DFT results

HSE gives ThNa2As2 (P-3m1, #164) (under biaxial strain of +1.2% in the (11-20) plane) a relative change in the (11-20) interplanar spacing of -0.638 %. r²SCAN predicts that BiTlMgCl6 (P312, #149) (under biaxial strain of +2.4% in the (11-20) plane) has a relative change in the (11-20) interplanar spacing of -2.420 %. r²SCAN gives ordered In0.8Ga0.2P0.6Sb0.4 (R3m, #160) (under biaxial strain of +1.6% in the (11-20) plane) a relative change in the (11-20) interplanar spacing of -1.115 %. r²SCAN predicts that smithsonite (ZnCO3) (R-3c, #167) (under biaxial strain of -2% in the (11-20) plane) has a relative change in the (11-20) interplanar spacing of 1.602 %. r²SCAN gives BaSi2 (P6/mmm, #191) (under biaxial strain of -2% in the (11-20) plane) (remark: doubtful: the k-mesh, or the interpolation on it, may be too coarse) a relative change in the (11-20) interplanar spacing of 2.151 %. r²SCAN predicts that HfPt2Ga (P63/mmc) (-0.75% biaxial strain in the (11-20) plane) has a relative change in the (11-20) interplanar spacing of 0.714 %. HSE gives InAl4SbAs4 (R3m) (+1% biaxial strain in the (11-20) plane) a relative change in the (11-20) interplanar spacing of -0.579 %. HSE gives CdZn3Se4 (R3m) (+1.2% biaxial strain in the (11-20) plane) a relative change in the (11-20) interplanar spacing of -0.915 %. r²SCAN+D3(BJ) gives VTaCSe2 (P3m1) (+1.5% biaxial strain in the (11-20) plane) a relative change in the (11-20) interplanar spacing of -0.344 %. r²SCAN predicts that BaIrF6 (R-3m) (-0.75% biaxial strain in the (11-20) plane) (remark: doubtful: the cells may be in different spin or electronic states, so their differences needn't come from the stated change) has a relative change in the (11-20) interplanar spacing of 1.152 %. HSE predicts that ZnTe (P6_422, #181) (under biaxial strain of +1.2% in the (11-20) plane) has a relative change in the (11-20) interplanar spacing of -0.877 %. r²SCAN gives B2PSb (R3m, #160) (under biaxial strain of +3% in the (11-20) plane) a relative change in the (11-20) interplanar spacing of -0.783 %. HSE predicts that InAl3Sb4 (P3m1) (+3% biaxial strain in the (11-20) plane) has a relative change in the (11-20) interplanar spacing of -1.610 %. r²SCAN predicts that In3Ni2 (P-3m1, #164) (under biaxial strain of +1% in the (11-20) plane) has a relative change in the (11-20) interplanar spacing of -0.846 %. GGA-PBEsol predicts that corundum V2O3 (R-3c) (-2% biaxial strain in the (11-20) plane) has a relative change in the (11-20) interplanar spacing of 2.151 %. HSE gives B4PAs2Sb (R3m, #160) (under biaxial strain of +0.5% in the (11-20) plane) a relative change in the (11-20) interplanar spacing of -0.141 %. HSE predicts that MgHgZnSe3 (P3m1) (-2% biaxial strain in the (11-20) plane) has a relative change in the (11-20) interplanar spacing of 1.883 %. r²SCAN predicts that MoW2GeC4 (P3m1, #156) (under biaxial strain of +1% in the (11-20) plane) has a relative change in the (11-20) interplanar spacing of -1.050 %. r²SCAN gives WY6O12 (R-3, #148) (under biaxial strain of -1.5% in the (11-20) plane) a relative change in the (11-20) interplanar spacing of 1.379 %. r²SCAN gives Lu (P6_3/mmc, #194) (under biaxial strain of +1% in the (11-20) plane) a relative change in the (11-20) interplanar spacing of -0.529 %. HSE predicts that Cd4ZnSTe4 (R3m) (-0.5% biaxial strain in the (11-20) plane) has a relative change in the (11-20) interplanar spacing of 0.440 %. r²SCAN gives Ti2CuAl3 (R-3m) (+1.5% biaxial strain in the (11-20) plane) a relative change in the (11-20) interplanar spacing of -0.691 %. HSE gives ZnO (P6_3mc, #186) (under biaxial strain of -1% in the (11-20) plane) a relative change in the (11-20) interplanar spacing of 1.090 %. r²SCAN gives ZrSc2Ba3O9 (P-3m1, #164) (under biaxial strain of +1.5% in the (11-20) plane) a relative change in the (11-20) interplanar spacing of -1.154 %. r²SCAN predicts that Ni2AgCuIn2 (P3m1) (-2% biaxial strain in the (11-20) plane) has a relative change in the (11-20) interplanar spacing of 2.016 %. HSE predicts that HgTe (P3221) (-1% biaxial strain in the (11-20) plane) has a relative change in the (11-20) interplanar spacing of 0.346 %. r²SCAN predicts that wurtzite MgSe (under biaxial strain of +2.4% in the (11-20) plane) has a relative change in the (11-20) interplanar spacing of -2.171 %. r²SCAN gives Ta2AlC MAX phase (P63/mmc) (-2% biaxial strain in the (11-20) plane) a relative change in the (11-20) interplanar spacing of 1.627 %.